Within r²SCAN, the (110) surface of TiNbFe4 [F-43m] (ending in half a plane of Fe over TiNbFe2) is found to have a tensile surface stress τ averaged over in-plane directions of 1.6 N/m. Within r²SCAN, the (20-21) surface of Ce2CoSi3 [P6/mmm] (ending in CoSi3 over 4 Ce) is found to have a perpendicular relaxation of the outermost silicon atoms away from the slab's central plane of -0.09 Å and a perpendicular relaxation of the outermost cobalt atoms away from the slab's central plane of -1.07 Å. The (0001) surface of Hf8C5N3 [R-3m] (ending in half a plane of Hf over CN3) was studied in r²SCAN, where its WF equals 3.97 eV. Interstitial O diffusion in tetragonal Cd₂OS [I-42d, tetragonal] (path: the easiest) was studied in r²SCAN on a learned potential's paths, where its Em equals 1.36 eV. The (100) surface of Ba6ZrO8 [Fm-3m] (ending in O over Ba4O2, from the bulk band edges) was studied in HSE, where its valence band maximum below the vacuum level equals 4.03 eV. Hᵢ in monoclinic Ba₂Sc₂(B₂O₅)(BO₃)₂ [C2/c, monoclinic] (in the growth that favours it most) was studied in r²SCAN with HSE06 band edges, where its energy of defect formation with the Fermi level at the gap centre equals 1.01 eV. Mg on La's site in LaCuTeS [P21/c] (in the growth that favours it most) was studied in r²SCAN with HSE06 band edges, where its energy of formation for net charge 0 with the electron chemical potential at the VBM equals 1.57 eV and its energy of formation for net charge -1 with the electron chemical potential at the VBM equals 1.59 eV. the (0001) hexagonal BaAl(BO₃)F₂ surface [P-62c, hexagonal] (outermost layer AlBO₃, subsurface F and, on the other side, outermost layer F, subsurface Ba) was studied in r²SCAN, where its γ_avg equals 0.66 J/m², its occupied surface-state level above the bulk VBM equals 0.45 eV and its mean surface stress (fxx + fyy)/2 (tension positive) equals 0.9 N/m. Agᵢ in orthorhombic thallium silver telluride TlAgTe [Pnma, orthorhombic] was studied in HSE, where its (0/1+) level relative to the valence band maximum equals 1.08 eV and its (0/1+) level's depth below the conduction band minimum equals 0.00 eV. Within r²SCAN, the (001) surface of Ni9AlB8 [Cmcm] (ending in half a plane of Ni over 2 B) is found to have a specific surface energy of 2.22 J/m². Se_Hg in orthorhombic mercury zinc selenide HgZn₃Se₄ [Pmn2₁, orthorhombic] was studied in r²SCAN+rVV10 with HSE06 band edges (remark: further charges may be stable), where its PL band width W(300 K) for hole capture by the -2 state equals 0.37 eV. Within r²SCAN+rVV10, a self-trapped electron in AgAlSiSe4 [I-4] (remark: no self-trapped carrier was found) is found to have a polaron binding energy of 0.00 eV. Within HSE, the (13-3) monoclinic Zn₃Se₂S surface [Cc, monoclinic] (outermost layer Zn₃Se₂S, subsurface Zn₃Se₂S, from the bulk band edges) is found to have a valence band maximum below the vacuum level of 6.41 eV. the (001) monoclinic Y₅SbTe₅ surface [C2/m, monoclinic] (outermost layer Te, subsurface YTe and, on the other side, outermost layer YTe, subsurface YTe and YSb) was studied in r²SCAN+rVV10, where its γ_avg equals 0.78 J/m² and its mean surface stress (fxx + fyy)/2 (tension positive) equals 0.5 N/m. Within r²SCAN, the (110) surface of tetragonal zircon BiVO4 [I41/amd] (ending in 2 O over BiV) is found to have a lowest empty surface level below the bottom of the conduction band of 0.16 eV and a tensile surface stress τ averaged over in-plane directions of 1.0 N/m. C_O-F_O in m-HfO₂ was studied in r²SCAN, where its lowest obtained energy ΔE_min at 3.56 Å defect spacing and charge -1, measured from the closest-pair configuration equals 0.29 eV, its lowest obtained energy ΔE_min at 4.03 Å defect spacing and charge -1, measured from the closest-pair configuration equals 0.17 eV, its lowest obtained energy ΔE_min at 4.17 Å defect spacing and charge -1, measured from the closest-pair configuration equals 0.23 eV, its lowest obtained energy ΔE_min at 4.26 Å defect spacing and charge -1, measured from the closest-pair configuration equals 0.05 eV, its lowest obtained energy ΔE_min at 4.61 Å defect spacing and charge -1, measured from the closest-pair configuration equals 0.36 eV and its lowest obtained energy ΔE_min at 4.72 Å defect spacing and charge -1, measured from the closest-pair configuration equals 0.38 eV.